Calculated properties

Crystal	System	Theory	Remark	Apparent barrier (transition state vs. separated reactants) [eV]
bare Cu(111)	reaction [C2H3O2]* + MoCl5 → Cl* + [C2H3O2]MoCl4* at a full inhibitor layer of acetic acid (bound by AcOH → C2H3O2* + ½ H2; 6.7 per nm²), 1.48 nm² cell	rev-vdW-DF2//r2SCAN+rVV10	not checked against measurements; a higher saddle may lie on the way; an unconfirmed saddle	0.26